According to DD-PBE0 on HSE06 geometries, a F dopant on an O site next to a H interstitial in orthorhombic HfO2 [Pca21] (charge -1, spin 1/2, on the O site with 3 Hf at a mean 2.10 Å, about C1 symmetry, nucleus: Hf with 6 O at 2.10 to 2.41 Å, 1 F at 2.13 Å and 1 H at 2.19 Å, 3.52 Å from the atom with the most spin) (remark: hardly checked against measurements for such a metal; this charge is never the stable one; the electron may be partly the host's own; the orbital term is left out, and may be large; the isotropic part lacks core polarization) has an isotropic component of the ¹⁷⁷Hf hyperfine tensor of 72.4 MHz and an axial part (A∥ − A_iso)/2 of the ¹⁷⁷Hf hyperfine tensor of 6.93 MHz.